DFT-PBEsol run on uranium arsenide (UAs) [Pm-3m] finished: ΔHf = -0.46 eV per atom [experiment: UAs (Fm-3m): formation enthalpy -234.3 kJ/mol (298 K)]
DFT-r2SCAN run on Zr2MoGa2 [P4/mbm] finished: ΔHf = -0.52 eV per atom
r²SCAN+D3(BJ) run on ScInTe3 [Cmc21] finished: ΔHf = -0.92 eV per atom
RPA@r²SCAN run on BiAsSe3 [R3m] finished: ΔHf = -0.21 eV per atom
r²SCAN+rVV10 run on MgSiSe3 [C2/c] (remark: doubtful: it includes the strain energy of another functional's geometry) finished: ΔHf = -0.81 eV per atom
DFT-HSE06 run on GaAl3SbPAs2 [Imm2], Imm2 ordering, 100% unlike pairs finished: ΔHf = -0.49 eV per atom
RPA@r²SCAN run on TeSbCl [P3m1] finished: ΔHf = -0.47 eV per atom
DFT-HSE06 run on MoRhCoCu [F-43m] (remark: not the ground state) finished: ΔHf = 0.04 eV per atom
DFT-r2SCAN run on CsPtO6I [P312] finished: ΔHf = -0.86 eV per atom
SOGGA run on NbVB6 [Cm] finished: ΔHf = -0.51 eV per atom
DFT-PBEsol run on BaCu2GeS4 [I222] finished: ΔHf = -0.81 eV per atom
DFT (LDA) run on Au5PS4Cl2 [Cm] (remark: doubtful: it includes the strain energy of another functional's geometry) finished: ΔHf = -0.11 eV per atom
PET-OMat-S (machine-learned potential) run on LiTiCoSn [F-43m] finished: ΔHf = -0.43 eV per atom
PET-OMat-S (machine-learned potential) run on Ta3Nb2MoC6 [P3m1] finished: ΔHf = -0.47 eV per atom
PET-OMat-S (machine-learned potential) run on NaHg2AlS4 [I-42m] finished: ΔHf = -0.67 eV per atom
DFT-HSE06 run on Ba2NiPtS6 [P3m1] (remark: doubtful: it includes the strain energy of another functional's geometry) finished: ΔHf = -1.05 eV per atom
PET-OMat-S (machine-learned potential) run on Mn2Co5Pt [P4mm] finished: ΔHf = -0.02 eV per atom
PET-MAD-S 1.6 (machine-learned potential) run on In5BSb6 [C222] finished: ΔHf = -0.06 eV per atom
DFT-r2SCAN run on Pt2Cd2SeTe3 [I4/mmm] finished: ΔHf = -0.16 eV per atom
TM run on Sc4PtAu2Ga [R-3m] (remark: doubtful: it includes the strain energy of another functional's geometry) finished: ΔHf = -0.81 eV per atom
DFT-r2SCAN run on Fe2Ru9Pd [P4/mmm] (remark: doubtful) finished: ΔHf = 0.20 eV per atom
rVV10 run on TaMo3S7Se [P3m1] finished: ΔHf = -0.96 eV per atom
PET-OMAD-S (machine-learned potential) run on SnGeSe2 [Imma] finished: ΔHf = -0.33 eV per atom
PET-OMat-S (machine-learned potential) run on Cs2ZnClI3 [Immm] finished: ΔHf = -1.33 eV per atom
DFT-r2SCAN run on MgCu5Sn [P4/mmm] finished: ΔHf = 0.07 eV per atom
BEEF-vdW run on MnNi5 [Cmmm] (remark: doubtful: it includes the strain energy of another functional's geometry) finished: ΔHf = -0.06 eV per atom
DFT-PBEsol run on Zr3TaAu8 [Immm] finished: ΔHf = -0.48 eV per atom
r²SCAN+rVV10 run on Ti2TaSn [P42/mmc] finished: ΔHf = -0.24 eV per atom
rev-vdW-DF2 run on Sr2CaBr6 [C2/m] finished: ΔHf = -2.37 eV per atom
DFT-r2SCAN run on Co2Cu7 [P-31m] (remark: doubtful: it includes the strain energy of another functional's geometry) finished: ΔHf = 0.09 eV per atom
SevenNet-l3i5 (machine-learned potential) run on TaSn2S4Se2 [P3m1] (remark: doubtful: it includes the strain energy of another functional's geometry) finished: ΔHf = -0.34 eV per atom
PET-OMat-S (machine-learned potential) run on Si3As4 [P-43m] finished: ΔHf = -0.01 eV per atom